Calculations on an O atom (neighbours Ga at 1.91 Å (which has 4 O), Zn at 2.01 Å (4 O), In at 2.26 Å (5 O), In at 2.28 Å (5 O); 2.14 Å from the defect) at an O vacancy (charge +2; the missing O was bonded to 1 In, 1 Ga and 2 Zn; nearest metals Zn at 2.0 Å, Ga at 2.1 Å, In at 2.3 Å, Zn at 2.8 Å and Zn at 3.0 Å) in amorphous 5:1:6 indium-gallium-zinc oxide (1 eV line broadening, absolute energy scale set by the measured peak of ZnO) with r²SCAN with half a core hole (remark: not checked against measurements; a learned potential made the glass) yield a peak cross-section of the O K-edge absorption (1st of 2 peaks) of 1.16 Mb and a peak cross-section of the O K-edge absorption (2nd of 2 peaks) of 0.88 Mb.
Calculations on an O atom (neighbours Zn at 1.86 Å (which has 4 O), In at 2.06 Å (6 O), In at 2.09 Å (6 O)) in amorphous InGaZnO4 (cooled at 3 K/ps) (defect-free, quenched sample 1, 1 eV broadening, energy scale calibrated to ZnO's measured peak) with LAK with a full core hole on r²SCAN geometries (remark: not checked against measurements; a learned potential made the glass) yield a peak cross-section of the O K-edge absorption (1st of 4 peaks) of 1.11 Mb, a peak cross-section of the O K-edge absorption (2nd of 4 peaks) of 0.61 Mb, a peak cross-section of the O K-edge absorption (3rd of 4 peaks) of 0.55 Mb and a peak cross-section of the O K-edge absorption (4th of 4 peaks) of 0.47 Mb.
Calculations on an O atom (neighbours Zn at 1.88 Å (which has 4 O), Zn at 1.95 Å (4 O), In at 2.12 Å (5 O)) in amorphous 1:3:2 indium-gallium-zinc oxide (undefected host, quenched structure no. 2, broadening width 1 eV, energies corrected to reproduce the experimental peak in ZnO) with LAK with a full core hole on r²SCAN geometries (remark: not checked against measurements; a learned potential made the glass) yield a peak cross-section of the O K-edge absorption (1st of 5 peaks) of 0.81 Mb, a peak cross-section of the O K-edge absorption (2nd of 5 peaks) of 0.60 Mb, a peak cross-section of the O K-edge absorption (3rd of 5 peaks) of 0.72 Mb, a peak cross-section of the O K-edge absorption (4th of 5 peaks) of 0.69 Mb and a peak cross-section of the O K-edge absorption (5th of 5 peaks) of 0.46 Mb.
Calculations on an O atom (of a hydroxyl; neighbours Ga at 1.99 Å (which has 5 O), Zn at 2.01 Å (4 O), Zn at 2.18 Å (5 O); H at 0.979 Å; 0.98 Å from the defect) at interstitial H (charge +1; as a hydroxyl; nearest metals Zn at 2.4 Å, Ga at 2.5 Å, Zn at 2.7 Å, Zn at 2.7 Å and Zn at 2.7 Å) in amorphous In-Ga-Zn oxide (In:Ga:Zn = 1:1:4) (1 eV broadening, energy scale calibrated to ZnO's measured peak) with LAK with a full core hole on r²SCAN geometries (remark: not checked against measurements; a learned potential made the glass; includes a lasting rearrangement of the glass) yield a peak cross-section of the O K-edge absorption (1st of 2 peaks) of 1.11 Mb and a peak cross-section of the O K-edge absorption (2nd of 2 peaks) of 1.22 Mb.
Calculations on an O atom (neighbours In at 2.11 Å (which has 6 O), In at 2.17 Å (6 O), In at 2.19 Å (5 O), Zn at 2.23 Å (5 O)) in amorphous 3:1:2 indium-gallium-zinc oxide (undefected host, quenched structure no. 3, broadening width 1 eV, energies corrected to reproduce the experimental peak in ZnO) with LAK with a full core hole on r²SCAN geometries (remark: not checked against measurements; a learned potential made the glass) yield a peak cross-section of the O K-edge absorption (1st of 4 peaks) of 0.82 Mb, a peak cross-section of the O K-edge absorption (2nd of 4 peaks) of 0.72 Mb, a peak cross-section of the O K-edge absorption (3rd of 4 peaks) of 0.76 Mb and a peak cross-section of the O K-edge absorption (4th of 4 peaks) of 0.79 Mb.
Calculations on an O atom (neighbours Ga at 1.89 Å (which has 4 O), Ga at 1.91 Å (5 O), Zn at 2.14 Å (4 O), In at 2.29 Å (6 O)) in amorphous 1:2:1 indium-gallium-zinc oxide (undefected host, quenched structure no. 3, broadening width 1 eV, energies corrected to reproduce the experimental peak in ZnO) with LAK with a full core hole on r²SCAN geometries (remark: not checked against measurements; a learned potential made the glass) yield a peak cross-section of the O K-edge absorption (1st of 4 peaks) of 1.36 Mb, a peak cross-section of the O K-edge absorption (2nd of 4 peaks) of 0.73 Mb, a peak cross-section of the O K-edge absorption (3rd of 4 peaks) of 0.60 Mb and a peak cross-section of the O K-edge absorption (4th of 4 peaks) of 0.38 Mb.
Calculations on an O atom (of a hydroxyl; neighbours In at 2.17 Å (which has 5 O), In at 2.24 Å (6 O), In at 2.33 Å (6 O); H at 0.977 Å; 0.98 Å from the defect) at interstitial H (charge +1; as a hydroxyl; nearest metals In at 2.5 Å, In at 2.6 Å, In at 2.8 Å, Ga at 3.1 Å and In at 3.1 Å) in amorphous 4:1:1 indium-gallium-zinc oxide (1 eV line broadening, absolute energy scale set by the measured peak of ZnO) with LAK with a full core hole on r²SCAN geometries (remark: not checked against measurements; a learned potential made the glass) yield a peak cross-section of the O K-edge absorption (1st of 2 peaks) of 1.39 Mb and a peak cross-section of the O K-edge absorption (2nd of 2 peaks) of 0.91 Mb.
Calculations on an O atom (of a hydroxyl; neighbours Zn at 2.09 Å (which has 4 O), In at 2.19 Å (6 O), In at 2.20 Å (6 O); H at 0.998 Å; 1.0 Å from the defect) at interstitial H (charge +1; as a hydroxyl; nearest metals In at 2.6 Å, Zn at 2.7 Å, In at 2.7 Å, In at 2.7 Å and In at 2.8 Å) in amorphous 2:1:2 indium-gallium-zinc oxide (1 eV line broadening, absolute energy scale set by the measured peak of ZnO) with LAK with a full core hole on r²SCAN geometries (remark: not checked against measurements; a learned potential made the glass) yield a peak cross-section of the O K-edge absorption (1st of 2 peaks) of 0.65 Mb and a peak cross-section of the O K-edge absorption (2nd of 2 peaks) of 1.52 Mb.
Calculations on an O atom (neighbours Ga at 1.84 Å (which has 4 O), Zn at 2.19 Å (4 O), In at 2.26 Å (5 O), In at 2.35 Å (5 O); 2.91 Å from the defect) at an O vacancy (charge 0; the missing O was bonded to 2 In, 1 Ga and 1 Zn; nearest metals Ga at 1.7 Å, In at 2.0 Å, In at 2.2 Å, Zn at 2.2 Å and Zn at 3.1 Å) in amorphous 2:1:1 indium-gallium-zinc oxide (1 eV line broadening, absolute energy scale set by the measured peak of ZnO) with r²SCAN with half a core hole (remark: not checked against measurements; a learned potential made the glass; it may ionize in a larger cell) yield a peak cross-section of the O K-edge absorption (1st of 2 peaks) of 1.18 Mb and a peak cross-section of the O K-edge absorption (2nd of 2 peaks) of 0.85 Mb.
With r²SCAN with a full core hole, we obtain for an O atom (neighbours In at 2.17 Å (which has 5 O), In at 2.17 Å (5 O), In at 2.19 Å (6 O), In at 2.31 Å (6 O)) in indium gallium oxide (amorphous, 1 In per 1 Ga) (undefected host, quenched structure no. 4, broadening width 1 eV, energies corrected to reproduce the experimental peak in ZnO) (remark: not checked against measurements; a learned potential made the glass) a peak cross-section of the O K-edge absorption (1st of 2 peaks) of 1.17 Mb and a peak cross-section of the O K-edge absorption (2nd of 2 peaks) of 0.93 Mb.
Calculations on an O atom (neighbours Zn at 1.88 Å (which has 4 O), Zn at 1.91 Å (4 O), In at 2.07 Å (5 O); 3.73 Å from the defect) at an O vacancy (charge 0; the missing O was bonded to 3 In; nearest metals In at 2.0 Å, Zn at 2.2 Å, In at 2.4 Å, In at 2.5 Å and In at 2.9 Å) in amorphous 5:1:3 indium-gallium-zinc oxide (1 eV line broadening, absolute energy scale set by the measured peak of ZnO) with r²SCAN with a full core hole (remark: not checked against measurements; a learned potential made the glass; the structure isn't a minimum in HSE06; it may ionize in a larger cell) yield a peak cross-section of the O K-edge absorption (1st of 3 peaks) of 1.03 Mb, a peak cross-section of the O K-edge absorption (2nd of 3 peaks) of 0.60 Mb and a peak cross-section of the O K-edge absorption (3rd of 3 peaks) of 0.36 Mb.
With r²SCAN with a full core hole, we obtain for an O atom (of a hydroxyl; neighbours Zn at 2.04 Å (which has 4 O), In at 2.21 Å (6 O), In at 2.25 Å (6 O); H at 1.008 Å; 1.01 Å from the defect) at interstitial H (charge +1; as a hydroxyl; nearest metals In at 2.3 Å, Zn at 2.5 Å, In at 2.6 Å, In at 2.6 Å and In at 2.9 Å) in indium zinc oxide (amorphous, 1 In per 1 Zn) (1 eV line broadening, absolute energy scale set by the measured peak of ZnO) (remark: not checked against measurements; a learned potential made the glass) a peak cross-section of the O K-edge absorption (1st of 2 peaks) of 0.72 Mb and a peak cross-section of the O K-edge absorption (2nd of 2 peaks) of 1.32 Mb.
Calculations on an O atom (neighbours Zn at 1.94 Å (which has 4 O), In at 2.14 Å (6 O), In at 2.22 Å (5 O), Ga at 2.24 Å (5 O)) in amorphous 2:2:1 indium-gallium-zinc oxide (undefected host, quenched structure no. 1, broadening width 1 eV, energies corrected to reproduce the experimental peak in ZnO) with r²SCAN with half a core hole (remark: not checked against measurements; a learned potential made the glass) yield a peak cross-section of the O K-edge absorption (1st of 4 peaks) of 0.90 Mb, a peak cross-section of the O K-edge absorption (2nd of 4 peaks) of 0.99 Mb, a peak cross-section of the O K-edge absorption (3rd of 4 peaks) of 1.09 Mb and a peak cross-section of the O K-edge absorption (4th of 4 peaks) of 0.40 Mb.
With r²SCAN with a full core hole, we obtain for an O atom (of a hydroxyl; neighbours Zn at 2.03 Å (which has 4 O), Zn at 2.11 Å (5 O), In at 2.28 Å (5 O); H at 1.002 Å; 1.0 Å from the defect) at interstitial H (charge +1; as a hydroxyl; nearest metals Zn at 2.4 Å, Zn at 2.5 Å, Zn at 2.7 Å, Ga at 2.9 Å and In at 2.9 Å) in amorphous 1:3:6 indium-gallium-zinc oxide (1 eV line broadening, absolute energy scale set by the measured peak of ZnO) (remark: not checked against measurements; a learned potential made the glass) a peak cross-section of the O K-edge absorption (1st of 3 peaks) of 1.18 Mb, a peak cross-section of the O K-edge absorption (2nd of 3 peaks) of 1.60 Mb and a peak cross-section of the O K-edge absorption (3rd of 3 peaks) of 0.39 Mb.
Calculations on an O atom (neighbours Ga at 1.90 Å (which has 5 O), Zn at 2.07 Å (5 O), In at 2.20 Å (6 O), In at 2.27 Å (7 O)) in amorphous 10:1:1 indium-gallium-zinc oxide (undefected host, quenched structure no. 3, broadening width 1 eV, energies corrected to reproduce the experimental peak in ZnO) with r²SCAN with a full core hole (remark: not checked against measurements; a learned potential made the glass) yield a peak cross-section of the O K-edge absorption (1st of 3 peaks) of 0.83 Mb, a peak cross-section of the O K-edge absorption (2nd of 3 peaks) of 0.80 Mb and a peak cross-section of the O K-edge absorption (3rd of 3 peaks) of 0.82 Mb.
With LAK with a full core hole on r²SCAN geometries, we obtain for an O atom (neighbours In at 2.11 Å (which has 6 O), In at 2.17 Å (6 O), In at 2.17 Å (6 O)) in indium gallium oxide (amorphous, 3 In per 1 Ga) (undefected host, quenched structure no. 4, broadening width 1 eV, energies corrected to reproduce the experimental peak in ZnO) (remark: not checked against measurements; a learned potential made the glass) a peak cross-section of the O K-edge absorption (1st of 2 peaks) of 1.08 Mb and a peak cross-section of the O K-edge absorption (2nd of 2 peaks) of 0.87 Mb.
With LAK with a full core hole on r²SCAN geometries, we obtain for an O atom (of a hydroxyl; neighbours In at 2.27 Å (which has 6 O), In at 2.33 Å (6 O); H at 0.978 Å; 0.98 Å from the defect) at interstitial H (charge +1; as a hydroxyl; nearest metals In at 2.6 Å, In at 2.8 Å, In at 2.9 Å, In at 3.2 Å and In at 3.3 Å) in In2O3 in the amorphous state (1 eV line broadening, absolute energy scale set by the measured peak of ZnO) (remark: not checked against measurements; a learned potential made the glass) a peak cross-section of the O K-edge absorption (1st of 2 peaks) of 1.57 Mb and a peak cross-section of the O K-edge absorption (2nd of 2 peaks) of 0.89 Mb.
With r²SCAN with half a core hole, we obtain for an O atom (of a hydroxyl; neighbours Zn at 1.92 Å (which has 4 O), Zn at 2.01 Å (4 O), In at 2.45 Å (6 O); H at 0.988 Å; 0.99 Å from the defect) at interstitial H (charge +1; as a hydroxyl; nearest metals Zn at 2.3 Å, Zn at 2.5 Å, Ga at 2.5 Å, In at 2.9 Å and Ga at 3.0 Å) in amorphous 1:1:2 indium-gallium-zinc oxide (1 eV line broadening, absolute energy scale set by the measured peak of ZnO) (remark: not checked against measurements; a learned potential made the glass) a peak cross-section of the O K-edge absorption (1st of 2 peaks) of 1.54 Mb and a peak cross-section of the O K-edge absorption (2nd of 2 peaks) of 0.44 Mb.
With r²SCAN with half a core hole, we obtain for an O atom (of a hydroxyl; neighbours Ga at 1.92 Å (which has 4 O), Ga at 1.93 Å (5 O); H at 0.968 Å; 0.97 Å from the defect) at interstitial H (charge +1; as a hydroxyl; nearest metals Ga at 2.5 Å, Ga at 2.6 Å, Ga at 2.9 Å, Ga at 3.0 Å and Ga at 3.3 Å) in amorphous Ga2O3 (1 eV broadening, energy scale calibrated to ZnO's measured peak) (remark: not checked against measurements; a learned potential made the glass) a peak cross-section of the O K-edge absorption (1st of 2 peaks) of 1.51 Mb and a peak cross-section of the O K-edge absorption (2nd of 2 peaks) of 0.80 Mb.